Crystal  Symmetry  System  Theory  Result
Hf3ZrO8  P-4m2  neutral vacancy on the O sublattice (V_O) (site 1 of 4), 48-atom simulation cell, with respect to the elemental phases  MACE-MPA-0+D3(BJ) (machine-learned potential)  E_f 4.54 eV
TaNbC2(11-20) surface  P-6m2  6.0 Å slab  DFT (PBE)  work function Φ 3.83 eV